First-principles data

Crystal; Space group; System; Functional; Remark; Result
hydroxylated α-cristobalite SiO2(101) (single silanols, 4.9 OH/nm²); -; "surface O atom (bonded to H and Si, and to In of the adsorbate; donating an H bond to O; 0.1 Å below the adsorbate-free surface's top heavy atom) beside the adsorbed product of the step O-InMe2* + NH3 → O-InMe(NH2)* + CH4 (earlier: InMe3 binds at O-H and loses Me as CH4), coverage = 0.61/nm2"; r2SCAN+rVV10; the product may have lower forms; "internuclear distance of the oxygen-hydrogen bond 0.98 Å; internuclear distance of the oxygen-silicon bond 1.67 Å; interatomic distance of the O-In bond (substrate to adsorbate) 2.33 Å; length of the hydrogen bond donated to oxygen, measured between H and the acceptor 2.07 Å"
zinc-blende BN; -; Be substitutional on B neighboring a C substitutional on N (Be_B–C_N), charge -1, spin 1/2, about C3v symmetry, nucleus: Be with 3 N at 1.63 Å and 1 C at 1.82 Å, part of the defect, 1.82 Å from the atom with the most spin; HSE06; -; PAW-sphere p spin population of the atom 0.092 electrons
CH3 adsorbed on Rh(100); -; lateral cell area: 1.16 nm²; rev-vdW-DF2; -; "surface work function at 0.9 adsorbates/nm² 5.13 eV; mean net charge per adsorbate from Bader analysis, coverage 0.9 per nm² -0.17 e; surface work function at 3.4 adsorbates/nm² 4.58 eV; mean net charge per adsorbate from Bader analysis, coverage 3.4 per nm² -0.19 e; surface work function at 5.2 adsorbates/nm² 4.37 eV; mean net charge per adsorbate from Bader analysis, coverage 5.2 per nm² -0.21 e"
anatase (TiO2); -; vanadium substitutional on Ti, charge 0, spin 1/2, about Cs symmetry, nucleus: Ti with 6 O at 1.90 to 1.99 Å, 3.77 Å from the atom with the most spin, mean of 2 alike; DD-PBE0 on HSE06 geometries; not checked against measurements; quadrupole coupling constant eQV_zz/h for titanium-47 6.84 MHz
beta-Ga2O3; C2/m, no. 12; Mo substitutional on Ga (Mo_Ga), Ga(tetrahedral) site, defect charge +1, total spin moment 2 μ_B, carrier scattering neglected, n_d = 1e20 cm⁻³; r2SCAN + T-matrix and Boltzmann transport; "this method missed its lab check on dopants that give free carriers; leaves out scattering by the defect's spin or reorientation"; "mean inverse phonon lifetime at 1.5 THz from the defect mass difference alone 0.066 ns⁻¹; mean inverse phonon lifetime at 2 THz from the defect mass difference alone 0.29 ns⁻¹; mean inverse phonon lifetime at 3 THz from the defect mass difference alone 2.6 ns⁻¹; mean inverse phonon lifetime at 4 THz from the defect mass difference alone 11 ns⁻¹; mean inverse phonon lifetime at 6 THz from the defect mass difference alone 8.9 ns⁻¹"
amorphous InGaZnO_x (In/Ga/Zn molar ratio 3/2/1); -; "In atom (with a share of the trapped electrons; neighbours O at 2.17, 2.18, 2.23, 2.25 and 2.27 Å; nearest metal Ga at 2.70 Å; 4.92 Å from the defect) at an O vacancy holding one H (charge -1; as H on metal; the missing O was bonded to 1 In and 2 Ga; nearest metals Ga at 1.8 Å, In at 2.4 Å, Ga at 2.8 Å, In at 3.4 Å and Ga at 3.5 Å)"; LAK on r2SCAN geometries; "such values missed their lab check, which had only other elements; a learned potential made the glass; it may ionize in a larger cell; metals trap two of the electrons, and in HSE06 such forms are almost never as stable as charge +1"; "¹¹⁵In NQCC (C_Q) 136 MHz; EFG tensor asymmetry 0.86"
(111)-oriented CoSi2 with a bare surface ending in the atomic planes Si, Co, Si; -; "Ti atom (in I3Ti; bonded to 3 I, and to 4 Si and 3 Co of the surface) of reacted TiI4 (split into I3Ti (on Co and Si) and I (on Co and Si)), coverage = 0.91/nm2"; r2SCAN on r2SCAN+rVV10 geometries; other products may be lower; "Bader atomic charge q(Ti) in the electronic ground state 1.44 e; final-state partial charge on Ti from Bader analysis, including the charge of the core hole 1.05 e; extra electrons in the adsorbate's Bader volumes with the core hole relative to the ground state (overestimate of charge transfer) 1.28"
Ge(001) surface with a 2×1 surface unit cell and H termination; -; "reaction Ga(CH3)3(g) + H* → Ga(CH3)2* + CH4(g) (exchange with a surface group; the two bonds swap partners) at a surface Ge atom, lateral cell area of 2.56 nm²"; transition-state theory on ωB97M-V//r2SCAN+rVV10; not checked against measurements; "log10 of the reaction rate per free site in s⁻¹ from the gas at 1 Torr and 300 °C -5.9; log10 of the reaction rate per free site in s⁻¹ from the gas at 1 Torr and 400 °C -4.9; log10 of the reaction rate per free site in s⁻¹ from the gas at 1 Torr and 500 °C -4.1; log₁₀ of the first-order rate constant for reaction from the adsorbed state, in s⁻¹, at 300 °C 1.5; log₁₀ of the first-order rate constant for reaction from the adsorbed state, in s⁻¹, at 400 °C 3.0; log₁₀ of the first-order rate constant for reaction from the adsorbed state, in s⁻¹, at 500 °C 4.2"
bare rutile GeO2(110); -; ordered monolayer of the alcohol C12H26O (R-OH → RO* + H*, R = dodecyl, H* on a surface anion), 2-molecule cell, 3.74 molecules/nm²; r2SCAN+rVV10 on rev-vdW-DF2 geometries; "this kind of calculation missed its lab check; sensitive to the slab's thickness; such changes were mostly too negative; protons moved, so the layer isn't quite the equation's product"; coating-induced vacuum level shift without band bending -2.34 eV
β-Si3N4; P63/m; Cd on Si's site, charge -1, spin 1/2, about Cs symmetry, nucleus: Si with 4 N at 1.73 to 1.74 Å, 3.3 Å from the atom with the most spin, mean of 2 alike; r2SCAN on HSE06 geometries; the isotropic part lacks core polarization; "Fermi-contact hyperfine coupling a for silicon-29 3.09 MHz; axial component b of the ²⁹Si hyperfine tensor (A∥ = a + 2b) -0.46 MHz"
defect complex of an oxygen vacancy and an added hydrogen atom near the a-HfO2/a-SiO2 heterointerface; -; z = 2.0 Å into amorphous HfO2, with z = 0 at interface 1; HISS; "one site in one model; a metastable level in HSE06; the passivant doesn't stay bonded at the defect; a nearby site is lower; a lower state of another sort isn't counted; the same calculation in HSE06 missed its lab check"; +2/+1 trap level above the valence band edge of amorphous HfO2 1.52 eV
amorphous InGaZnO4 with 6.9 OH/nm²; -; "band of the Mo-O stretch of O bonded to Ga and Mo (mixed with the Ga-O stretch of O bonded to Ga and Mo; bend of OH bonded to two Zn; one mode per cell) at the reacting site before the step O-H* + O-MoO2Cl* → (O)2MoO2* + HCl (earlier: MoO2Cl2 binds at O-H and loses Cl as HCl), A_cell = 1.2 nm²"; GGA-PBEsol; one small patch, and a learned potential made the glass; bond length averaged over the stretching bonds 1.826 Å